Calculated properties

- bare W(110), one impact of a neutral 25 eV Kr atom, incident along the normal, on a line that passes 0.87 Å from W at the top and 0.84 Å from W 2.1 Å below the top, slab at 0 K, at the moment of the greatest force on the projectile: r2SCAN molecular dynamics (remark: one trajectory, not a mean) F_projectile 49.8 eV/Å, distance r from the incident particle to the nearest W atom 1.73 Å, projectile depth d below the host's uppermost atom (d < 0 above it) -1.36 Å, instantaneous projectile kinetic energy 7.21 eV
- clean (100) surface of TiN, one impact of a neutral 5 eV H atom, impacting along the normal, in-plane distances 1.08 Å from the uppermost N and 1.12 Å from Ti 0.2 Å below the top, at 0 K, when the force on the projectile peaks: r2SCAN molecular dynamics (remark: one trajectory, not a mean; leaves out the loss to the electrons, which may be larger) F_projectile 16.7 eV/Å, distance r from the incident particle to the nearest N atom 1.09 Å, projectile depth d below the host's uppermost atom (d < 0 above it) -0.09 Å
- surface-fluorinated monoclinic HfO2(-111) (F areal density 18.3 nm⁻²), one impact of a neutral 25 eV Xe atom, normal incidence, aim point 0.1 Å from the highest-lying Hf, line–atom distances 0.54 Å (F, 1.8 Å above top) and 0.10 Å (Hf, at top), 0 K slab, at the peak of the force on the projectile: r2SCAN molecular dynamics (remark: one trajectory, not a mean) F_projectile 21.0 eV/Å, distance r from the incident particle to the nearest Hf atom 2.18 Å, projectile depth d below the host's uppermost atom (d < 0 above it) -1.77 Å
- hydroxylated α-Al2O3(0001) with 15.3 bridging OH per nm², one impact of a neutral 25 eV Ar atom, normal incidence, aimed 0.1 Å from the highest Al atom, on a line passing 1.63 Å from H 0.8 Å above the top and 1.67 Å from H 0.8 Å above the top, slab at 0 K, at the moment of greatest force on the projectile: r2SCAN molecular dynamics (remark: one trajectory, not a mean) F_projectile 30.2 eV/Å, distance r from the incident particle to the nearest Al atom 1.64 Å, projectile depth d below the host's uppermost atom (d < 0 above it) -0.60 Å
- monolayer of MoS2, one impact of a neutral 25 eV F atom, incident along the normal, aimed at a point 0.1 Å from the highest Mo atom, on a line that passes 1.77 Å from S at the top and 1.80 Å from S at the top, slab at 0 K, at the moment of the greatest force on the projectile: r2SCAN molecular dynamics (remark: one trajectory, not a mean) F_projectile 65.8 eV/Å, distance r from the incident particle to the nearest Mo atom 1.29 Å, projectile depth d below the host's uppermost atom (d < 0 above it) 0.32 Å, instantaneous projectile kinetic energy 1.25 eV
- initially clean buckled-dimer Si(100)-p(2×2) with 8.5 F atoms added per nm², one impact of a neutral 25 eV Ar atom, incident at 0° to the surface normal, trajectory 0.78 Å from F (height 1.4 Å above the top) and 0.24 Å from Si (depth 0.1 Å below the top), 0 K slab, snapshot at peak projectile force: r2SCAN molecular dynamics (remark: one trajectory, not a mean) F_projectile 23.7 eV/Å, distance r from the incident particle to the nearest F atom 1.62 Å, projectile depth d below the host's uppermost atom (d < 0 above it) -2.57 Å, instantaneous projectile kinetic energy 14.25 eV
- reconstructed bare β-Si3N4(0001), one impact of a neutral 5 eV H atom, incident along the normal, aimed at a point 0.1 Å from the highest Si atom, on a line that passes 0.10 Å from Si 0.6 Å below the top and 1.66 Å from N at the top, slab at 0 K, at the moment of the greatest force on the projectile: r2SCAN molecular dynamics (remark: one trajectory, not a mean) F_projectile 25.5 eV/Å, distance r from the incident particle to the nearest Si atom 1.02 Å, projectile depth d below the host's uppermost atom (d < 0 above it) -0.40 Å, instantaneous projectile kinetic energy 0.08 eV